DFT results

Q: What does r2SCAN give for Mg1 O3 V1 (P-1)?
A: The bulk modulus is 174 GPa.

Task: estimate the HSE06 result for Ge4 O32 Rh1 Sb1 Sn10 (P1).
Answer: calculated lowest direct bandgap 1.99 eV, calculated band gap including spin-orbit coupling 1.95 eV, mass per unit volume 6.85 g/cm^3 and energy relative to competing phases 31 meV atom⁻¹

Task: estimate the DD-r2SCANH with spin-orbit coupling result for orthorhombic ZnSiN2 (Pna21).
Answer: calculated bandgap 5.57 eV

Q: What does r2SCAN give for Ba4PdPt3Si4 (P1)?
A: The modulus of rigidity is 22 GPa and the Young's modulus of elasticity is 57 GPa.

Q: What does r2SCAN+rVV10 give for CsZr12Si12Te8Se4Br (Cmmm)?
A: The magnetic moment per atom is 0.00 μB/atom.

Task: estimate the r2SCAN+rVV10 result for K1 Se4 Tm1 Zr1 (P2/c).
Answer: ΔH_f -1.83 eV/atom

Q: What does HSE06 give for Tl2Ti2O5 (C2/m)?
A: The calculated bandgap is 3.33 eV.

Task: estimate the r2SCAN+U result for Li2 Mn1 O4 Sn1 (P4122).
Answer: ΔH_f -2.07 eV/atom

Q: What does r2SCAN give for TaGeSi (P3212)?
A: The mass per unit volume is 10.25 g/cm^3, the energy relative to competing phases is 84 meV atom⁻¹, the energy of cohesion is 5.80 eV/atom and the DOS at the Fermi level is 0.40 per eV per atom.

Task: estimate the r2SCAN result for Ra2Hf6N9 (P-1).
Answer: magnetic moment per atom 0.00 μB/atom

Task: estimate the r2SCAN+rVV10 result for the (11-20) surface of InAlSbAs (R3m).
Answer: specific surface energy 0.72 J/m²

Q: What does r2SCAN+rVV10 give for a (101) slab of Br12 Hf2 Si1 Zr4 (P-1)?
A: The specific surface energy is 0.26 J/m².

Task: estimate the r2SCANh result for Be1 N2 Th1 (Pnma).
Answer: calculated lowest direct bandgap 2.75 eV, mass per unit volume 8.75 g/cm^3 and energy relative to competing phases 59 meV atom⁻¹
When Be1 N2 Th1 (hexagonal) is measured, the density is 9.464 g/cm³ (X-ray density).

Q: What does r2SCAN+rVV10 give for Ba2Sr2O(O2)3 (P4/m)?
A: The volume per atom is 16.7 Å³ per atom.

Q: What does r2SCAN+rVV10 give for As1 Cd1 Rb1 (P4/nmm)?
A: The ΔH_f is -0.54 eV/atom.

Q: What does r2SCAN give for BaZnGe (P63/mmc)?
A: The ΔH_f is -0.60 eV/atom.

Task: estimate the r2SCAN+rVV10 result for S22 Sn12 V5 (P-1) (remark: the magnetic order is undecided).
Answer: maximum local moment m_max 1.26 μB, saturation magnetic polarisation J_s 0.08 T, absolute DOS spin polarization at E_F 36 % and energy of the lowest non-ferromagnetic order relative to the ferromagnetic state 0.0 meV per magnetic atom

Q: What does r2SCAN+rVV10 give for Ba1 Hf1 Te3 (Pnma)?
A: The volume per atom is 33.3 Å³ per atom.

Q: What does r2SCAN give for a (001) slab of As1 Si3 V2 (P4/nmm)?
A: The specific surface energy is 0.43 J/m².

Q: What does r2SCAN give for Lu1 N3 O2 P2 (Pnma)?
A: The ΔH_f is -1.80 eV/atom.

Q: What does r2SCAN give for Ba2 Bi1 O4 (I4/mmm)?
A: The volume per atom is 18.5 Å³ per atom.

Q: What does r2SCAN give for C2 Li1 (P6/mmm)?
A: The ΔH_f is 0.15 eV/atom.

Q: What does r2SCAN+rVV10 give for a (10-11) slab of skutterudite Rh2Ge3Se3 (remark: may be polar)?
A: The specific surface energy is 1.07 J/m².

Task: estimate the r2SCAN result for N5 Sc3 W1 (R-3).
Answer: ΔH_f -1.49 eV/atom